Calculated properties

r2SCAN+rVV10 predicts that a two-dimensional crystal of Pb1 Sn1 Te2 [Amm2, no. 38] (2 layers) has an electron effective mass of 0.12 electron masses. HSE predicts that substitutional Na on the Li site (NaLi) in Cs2 Li1 O4 P1 [Cmc2$_{1}$, no. 36] (1 in 4) has a calculated widest gap near the Fermi level of 5.938 eV and a calculated gap between filled and empty levels of 5.938 eV.